Calculations on La<sub>2</sub>AuI<sub>2</sub> (R-3m) with r²SCAN+rVV10 yield a maximum atomic magnetic moment μ<sub>max</sub> of 0.11 μ_B, a magnetization of 0.05 T, an abs(P(E<sub>F</sub>)) of 34 % and an E(lowest non-FM order) − E(FM) of 11 meV per magnetic atom.
Calculations on Ni<sub>2</sub>TaTe<sub>2</sub> (Pnma) with DFT-PBE yield an E<sub>form</sub> of -0.37 eV/atom.
Calculations on LaRhAsO (P4/nmm) with DFT-r2SCAN yield a mean atomic volume of 18.3 Å³/atom.
With DFT-r2SCAN, we obtain for GdMgPt<sub>2</sub> (Fm-3m) a G-modulus of 17.7 GPa and an E of 50 GPa.
With DFT-r2SCAN, we obtain for Zr<sub>2</sub>Nb<sub>3</sub>Si<sub>4</sub> (Pnma) an E<sub>form</sub> of -0.91 eV/atom.
Calculations on LiSc2Mg2Ti2C (R-3m) with DFT-PBEsol yield a mean atomic volume of 18.6 Å³/atom.
Calculations on Ta<sub>5</sub>WSe<sub>3</sub> (Pmmn) with r²SCAN+rVV10 yield a magnetization M of 0.00 Bohr magnetons per atom.
With r²SCAN+rVV10, we obtain for Ni2TiS3 (P-3m1) an E<sub>form</sub> of -0.92 eV/atom.
Calculations on Sr2ScVO6 (I4/m) with DFT-r2SCAN yield an E<sub>form</sub> of -3.25 eV/atom.
Calculations on TlOBr (Pmmn) (orbitals: Br O Tl) with r²SCAN+rVV10 yield a calculated difference between the minimum direct gap and the fundamental band gap of the freestanding monolayer of 0.07 eV, an IP of the freestanding monolayer of 7.46 eV, a vacuum potential step across an isolated monolayer of 0.00 eV, a calculated E<sub>g</sub>(monolayer) − E<sub>g</sub>(bulk) of 0.44 eV and an areal magnetization of an isolated monolayer of 0 μB per nm².
Calculations on CaFeAs (Pnma) with DFT-r2SCAN yield an E<sub>form</sub> of -0.66 eV/atom.
Calculations on Ag<sub>3</sub>BO<sub>3</sub> (R32) with DFT-r2SCAN yield an E<sub>form</sub> of -0.97 eV/atom.